DFT results

Br3 Cl6 Sb1 (C2) | HSE | calculated direct band gap 2.53 eV
EuSO4 (I-42m) | r2SCAN+rVV10 | net spin moment 1.2 Bohr magnetons per atom
potassium hexachloroplumbate(IV) (P21/c) | DD-RSH-CAM with spin-orbit coupling | calculated bandgap difference (lowest direct − fundamental, DD-RSH-CAM) 0.02 eV
Al1 Br1 S4 Sb2 (C2/m) | r2SCAN+D4 | calculated density 4.27 g/cm³ | formation energy ΔE_cp relative to the most competing phases 28 meV/atom